compound	system	functional	remark	result
monoclinic HfO$_2$	Hf-site Nb, charge -1, spin 1, about C1 symmetry, nucleus: O with 2 Hf at 1.99 to 2.07 Å and 1 Nb at 2.13 Å, 2.13 Å from the atom with the most spin	HSE06 hybrid DFT	-	smallest-magnitude principal value of the ¹⁷O hyperfine tensor -0.45 MHz; intermediate-magnitude principal value of the ¹⁷O hyperfine tensor 3.40 MHz; ¹⁷O principal hyperfine coupling constant (largest in magnitude) 6.20 MHz; core-polarization contribution to the ¹⁷O isotropic hyperfine coupling constant 1.33 MHz
InGaZnO$_4$ (amorphous, low density, 4.75 g/cm³)	In atom (bonded to 5 O; 2.83 Å from the defect) at interstitial H (charge +1; as a hydroxyl; nearest metals Ga at 2.5 Å, In at 2.8 Å, In at 2.9 Å, In at 3.0 Å and In at 3.0 Å)	r2SCAN meta-GGA	such values missed their lab check, which had only other elements; a learned potential made the glass; includes a lasting rearrangement of the glass	nuclear quadrupole interaction constant C_Q(¹¹⁵In) 441 MHz; quadrupolar asymmetry 0.71
(101) face of alpha-cristobalite SiO$_2$ carrying 4.9 hydroxyls per square nanometre as single silanols	surface O atom (bonded to Si, and to Ta of the adsorbate; 0.3 Å below the adsorbate-free surface's top heavy atom) beside the adsorbed product of the step O-TaCl4* + AlMe3 → O-TaMeCl3* + AlMe2Cl (earlier: TaCl5 binds at O-H and loses Cl as HCl), adsorbate coverage of 0.61 per nm²	PBEsol ΔSCF on r2SCAN+rVV10 geometries	its lab check passed, but had no case like this; the product may have lower forms	O 1s core-electron binding energy (CEBE) from the adsorbate-free substrate's vacuum level on a scale anchored to one measured line 537.77 eV; ΔE$_B$(O 1s) relative to the substrate line -0.18 eV
B4 OZn	In–N complex (In$_{Zn}$–N$_{O}$), charge 0, atom: In with 1 N at 2.04 Å and 3 O at 2.09 Å, part of the defect	PBEsol ΔSCF on r2SCAN geometries	such values missed their lab check, which had only other elements	In 3d binding energy minus that of indium substituting for zinc in charge state +1 -0.93 eV
GaF3(01-12) at its sixfold site	reaction Ga* + F* + HCl(g) → GaCl* + HF(g) at a top Ga atom (originally bonded to 6 F), 2.01 nm² cell	rev-vdW-DF2//r2SCAN+rVV10	not checked against measurements	ΔE of ligand uptake -0.24 eV
individual Ru ad-atom on Ru(0001) whose topmost layer has one in four atoms replaced by Ni	-	DFT (PBEsol)	the same calculation in r2SCAN+rVV10 missed its lab check on metal adatoms; the added element's arrangement is assumed	atomic adsorption energy with respect to the isolated atom (negative means binding) -6.424 eV
Si-I	Au–N complex (Au$_{Si}$–N$_{Si}$), charge +1, spin 1/2, about C1 symmetry, nucleus: Si with 4 Si at 2.35 to 2.39 Å, 5.97 Å from the atom with the most spin	PBEsol on HSE06 geometries	-	net spin within the atom's Voronoi cell 0.022 electrons
interstitial hydrogen in amorphous indium gallium zinc oxide (In:Ga:Zn = 2:1:2)	average over sites	HSE06 hybrid DFT	a learned potential made the glass; not checked against measurements; in r2SCAN it would probably ionise first at some sites	minimum single-hop migration barrier of H among metal sites, q = -1 0.88 eV
β-Si3N4(0001) with 6.0 NH2 and 6.0 NH per nm²	C atom (bonded to H, O and 2 C; one of 4 alike) of intact adsorbed Ti(OiPr)4, coverage 0.67 per nm²	r2SCAN ΔSCF on r2SCAN+rVV10 geometries	its lab check passed, but had no case like this	C 1s core-electron binding energy (CEBE) from the adsorbate-free substrate's vacuum level on a scale anchored to one measured line 290.42 eV
non-crystalline Al$_2$O$_3$ with 7.2 surface OH groups per square nanometer	reaction WOCl4 → WOCl3* + Cl* (with one of the surface's O pulled off it and onto the W in the product's settled form), surface cell area 1.11 nm²	r2SCAN+rVV10	this method missed its lab check on barriers; a higher saddle may lie on the way; one patch of a glass that a learned potential made; other bonds change too; the slab has a lower form	E$_{TS}$ relative to the separated reactants -1.16 eV
Nb adatom on free-standing 1H-WSe$_2$ monolayer with a W monovacancy	as-landed position, atom supplied from below	r2SCAN+rVV10	-	atoms-in-molecules (AIM) charge on Nb 1.23 e; Hirshfeld moment on Nb 1.80 μB; total magnetization 1 μB; nearest-neighbour Nb–Se distance 2.40 angstrom
NH$_3$* dissociation to NH$_2$* + H* over the hexagonal MoSi$_2$(10$\bar{1}$1) surface with Si termination	-	harmonic transition-state theory on rev-vdW-DF2	this method missed its lab check on barriers	log10 of the forward rate coefficient in s⁻¹ at 200 °C 5.1; log10 of the forward rate coefficient in s⁻¹ at 300 °C 6.4; log10 of the forward rate coefficient in s⁻¹ at 400 °C 7.4; log10 of the reverse rate constant in s⁻¹ at 300 °C, per site at unit coverages -0.4; log10 of the reaction probability per gas-surface collision at 300 °C -2.0